DFT results

| formula | system | functional | Ge–Cl bond length of the newly formed bond in the product [Å] |
|---|---|---|---|
| Ge(100)-2×1:H, with a single H on every dimer atom | reaction Ge-H* + HfCl4 → Ge-Cl* + HfHCl3, supercell area of 1.28 nm² | r2SCAN+rVV10 | 2.19 |